We ran HSE06-D3(BJ)//r2SCAN+rVV10 on the ligand transfer F* + Hacac → acac* + HF, which hands acac to a top Ga atom (originally bonded to 3 F and 2 O) on fluorinated β-Ga2O3(010) with 11.6×10¹⁴ F/cm² (surface unit cell of 1.37 nm²) (remark: r2SCAN+rVV10 missed its lab check on barriers; a lower path may exist; the saddle may be that of another motion; the surface is metastable, as it has a lower form) and found that its activation barrier (from the adsorbed state) is 0.90 eV, its transition-state energy (relative to the separated reactants) is -0.98 eV, its reverse barrier (from the adsorbed products) is 0.42 eV and its overall barrier (largest rise from any state to a later one, desorption included) is 1.01 eV.